DFT results

According to HSE, AlCdInTe4 in No. 82 has a theoretical minimum direct band gap of 2.14 eV and a theoretical fundamental gap including spin–orbit effects of 1.84 eV.
According to HSE, HgS in No. 15 has a theoretical minimum direct band gap of 2.47 eV. Experimentally, HgS (α (cinnabar, hexagonal), P3121) has a band gap of 2.0 eV.